Calculated properties

OH-terminated α-cristobalite SiO2(101), 4.9 single SiOH/nm², reaction O-Sb(OEt)2* + Sb(SiMe3)3 → O-Sb(OEt)(Sb(SiMe3)2)* + SiMe3(OEt) (ligand swap with a co-reactant; following O-H* + Sb(OEt)3 → O-Sb(OEt)2* + EtOH; the grafted Sb is bonded to one O of the surface), lateral cell area of 1.63 nm²
functional: HSE06-D3(BJ)//r2SCAN+rVV10
remark: not checked against measurements
adsorption energy of the reactant before it reacts (negative values mean binding): -1.08 eV
energy of reaction between isolated reactants and isolated products: -0.87 eV
best-site reaction energy including product desorption, from separated reactants to separated products (best of the sites found): -1.20 eV
energy of the adsorbed products relative to the separated reactants, before desorption: -0.65 eV